Computed values

Calculations on an interstitial H2 molecule in amorphous In-Ga-Zn oxide (In:Ga:Zn = 2:1:2) with r²SCAN (remark: a learned potential made the glass; not checked against measurements) yield a standard deviation over sites beside voids of the lowest single-hop barrier (charge 0, from H2 to one H on metal and a hydroxyl) of 0.03 eV and a standard deviation over sites beside voids of the lowest single-hop barrier (charge 0, H2 moves to another place) of 0.28 eV.

With HSE, we obtain for an interstitial H2 molecule in amorphous In-Ga-Zn oxide (In:Ga:Zn = 1:4:1) (remark: a learned potential made the glass; not checked against measurements) a standard deviation over sites beside voids of the lowest single-hop barrier (charge 0, H2 moves to another place) of 0.53 eV and a standard deviation over sites beside voids of the lowest single-hop barrier (charge 0, from H2 to one H on metal and a hydroxyl) of 0.32 eV.

With r²SCAN, we obtain for an interstitial H2 molecule in a-GaZnO with Ga:Zn = 5:1 (remark: a learned potential made the glass; not checked against measurements) a standard deviation over sites beside voids of the lowest single-hop barrier (charge 0, from H2 to one H on metal and a hydroxyl) of 0.22 eV and a standard deviation over sites beside voids of the lowest single-hop barrier (charge 0, H2 moves to another place) of 0.48 eV.

Calculations on a H2_i molecule in a-In-Ga-Zn-O at an In:Ga:Zn atomic ratio of 10:1:1 with HISS (remark: a learned potential made the glass; not checked against measurements) yield a standard deviation over sites beside voids of the lowest single-hop barrier (charge 0, from H2 to one H on metal and a hydroxyl) of 0.24 eV and a standard deviation over sites beside voids of the lowest single-hop barrier (charge 0, H2 moves to another place) of 0.22 eV.

With DD-PBE0, we obtain for a H2_i molecule in a-In-Ga-Zn-O at an In:Ga:Zn atomic ratio of 2:3:1 (remark: a learned potential made the glass; not checked against measurements) a standard deviation over sites beside voids of the lowest single-hop barrier (charge 0, from H2 to one H on metal and a hydroxyl) of 0.26 eV and a standard deviation over sites beside voids of the lowest single-hop barrier (charge 0, H2 moves to another place) of 0.46 eV.

With DD-PBE0, we obtain for interstitial molecular H2 in low-density amorphous InGaZnO4 (ρ = 4.75 g/cm³) (remark: a learned potential made the glass; not checked against measurements) a standard deviation over sites beside voids of the lowest single-hop barrier (charge 0, from H2 to one H on metal and a hydroxyl) of 0.07 eV.

With r²SCAN, we obtain for a H2_i molecule in a-In-Ga-Zn-O at an In:Ga:Zn atomic ratio of 1:3:6 (remark: a learned potential made the glass; not checked against measurements) a standard deviation over sites beside voids of the lowest single-hop barrier (charge 0, from H2 to one H on metal and a hydroxyl) of 0.28 eV and a standard deviation over sites beside voids of the lowest single-hop barrier (charge 0, H2 moves to another place) of 0.37 eV.

Calculations on an interstitial H2 molecule in amorphous Ga-Zn oxide (Ga:Zn = 1:1) with r²SCAN (remark: a learned potential made the glass; not checked against measurements) yield a standard deviation over sites beside voids of the lowest single-hop barrier (charge 0, from H2 to one H on metal and a hydroxyl) of 0.35 eV and a standard deviation over sites beside voids of the lowest single-hop barrier (charge 0, H2 moves to another place) of 0.42 eV.

Calculations on an interstitial H2 molecule in amorphous In-Ga-Zn oxide (In:Ga:Zn = 5:1:6) with r²SCAN (remark: a learned potential made the glass; not checked against measurements) yield a standard deviation over sites beside voids of the lowest single-hop barrier (charge 0, from H2 to one H on metal and a hydroxyl) of 0.25 eV and a standard deviation over sites beside voids of the lowest single-hop barrier (charge 0, H2 moves to another place) of 0.34 eV.

With HSE06 (relaxed in HSE06), we obtain for an interstitial H2 molecule in amorphous In-Ga-Zn oxide (In:Ga:Zn = 2:1:3) (remark: a learned potential made the glass; not checked against measurements) a standard deviation over sites beside voids of the lowest single-hop barrier (charge 0, from H2 to one H on metal and a hydroxyl) of 0.18 eV and a standard deviation over sites beside voids of the lowest single-hop barrier (charge 0, H2 moves to another place) of 0.37 eV.

With HISS, we obtain for an interstitial H2 molecule in a-InZnO with In:Zn = 1:1 (remark: a learned potential made the glass; not checked against measurements) a standard deviation over sites beside voids of the lowest single-hop barrier (charge 0, from H2 to one H on metal and a hydroxyl) of 0.18 eV and a standard deviation over sites beside voids of the lowest single-hop barrier (charge 0, H2 moves to another place) of 0.28 eV.

Calculations on an interstitial H2 molecule in a-InZnO with In:Zn = 2:1 with HSE (remark: a learned potential made the glass; not checked against measurements; only 4 of 8 sites gave a value) yield a standard deviation over sites beside voids of the lowest single-hop barrier (charge 0, from one H on metal and a hydroxyl to H2) of 0.32 eV, a standard deviation over sites beside voids of the lowest single-hop barrier (charge 0, from H2 to one H on metal and a hydroxyl) of 0.11 eV and a standard deviation over sites beside voids of the lowest single-hop barrier (charge 0, H2 moves to another place) of 0.31 eV.

Calculations on a H2_i molecule in a-In-Ga-Zn-O at an In:Ga:Zn atomic ratio of 1:3:2 with DD-PBE0 (remark: a learned potential made the glass; not checked against measurements) yield a standard deviation over sites beside voids of the lowest single-hop barrier (charge 0, from H2 to one H on metal and a hydroxyl) of 0.17 eV and a standard deviation over sites beside voids of the lowest single-hop barrier (charge 0, H2 moves to another place) of 0.29 eV.

Calculations on an interstitial H2 molecule in a-GaZnO with Ga:Zn = 2:1 with DD-PBE0 (remark: a learned potential made the glass; not checked against measurements) yield a standard deviation over sites beside voids of the lowest single-hop barrier (charge 0, H2 moves to another place) of 0.46 eV and a standard deviation over sites beside voids of the lowest single-hop barrier (charge 0, from H2 to one H on metal and a hydroxyl) of 0.24 eV.

With HSE, we obtain for an interstitial H2 molecule in a-InZnO with In:Zn = 5:1 (remark: a learned potential made the glass; not checked against measurements) a standard deviation over sites beside voids of the lowest single-hop barrier (charge 0, from H2 to one H on metal and a hydroxyl) of 0.25 eV and a standard deviation over sites beside voids of the lowest single-hop barrier (charge 0, H2 moves to another place) of 0.48 eV.

Calculations on a H2_i molecule in a-In-Ga-Zn-O at an In:Ga:Zn atomic ratio of 3:1:1 with r²SCAN (remark: a learned potential made the glass; not checked against measurements) yield a standard deviation over sites beside voids of the lowest single-hop barrier (charge 0, from H2 to one H on metal and a hydroxyl) of 0.18 eV and a standard deviation over sites beside voids of the lowest single-hop barrier (charge 0, H2 moves to another place) of 0.59 eV.